DFT results

clean rutile GeO2(110) surface, recoil ejection of Ge from the surface, Ge atom 1.48 Å below the topmost atom, with 5 Ge-O bonds to the surface, 15.68 eV recoil along the outward surface normal, 1.07 nm² cell, 0 K, single trajectory by r2SCAN molecular dynamics → force pulling the Ge atom back toward the surface at 77.42 fs 1.86 eV/Å, force pulling the Ge atom back toward the surface at 95.42 fs 1.15 eV/Å, force pulling the Ge atom back toward the surface at 116.42 fs 0.59 eV/Å